First-principles data

Au₄P₄PbSn [Amm2], -2.25% biaxial strain in (001), no Poisson relaxation | DFT (PBE) (remark: doubtful) | DOS(E_F): 0.321 states/eV per atom
Al₅In₂P₇ [R3m], same cell size and shape as In₂Ga₅P₇ | DFT (PBEsol) | calculated smallest valence-to-conduction band gap at the same k-point: 1.865 eV